{"formula": "ZrTe", "case": "neutral Zr-on-Te antisite in a sheet, 36-atom cell", "xc": "r2SCAN+D3(BJ)-ATM", "largest single-site spin moment (m_max) [Bohr magnetons]": 0.158}
{"formula": "ScF3", "sg": "R-3c", "case": "neutral H interstitial, 32-atom cell", "xc": "PBEsol", "remark": "doubtful", "largest single-site spin moment (m_max) [Bohr magnetons]": 0.831}